Formula & Case & Method & Remark & Back-bond strength as mean ICOHP before modification, N–Ga bonds that stay intact at surface N bonding to 1 added H [eV] & Final-state average ICOHP of the unbroken back bonds to Ga of surface N atoms having 1 added H neighbours [eV] \\
\hline
(0001) surface of GaN, three quarters of its topmost gallium atoms capped by OH and the remainder by H2O, following adsorption of 7.6 HCl per square nanometer & 1.05 nm^2 surface supercell & r2SCAN+rVV10 & a rebuilt layer, which a real surface needn't reach; from a provisional projection; the polar slab has an unscreened field; the starting surface has a lower form & -5.79 & -5.64 \\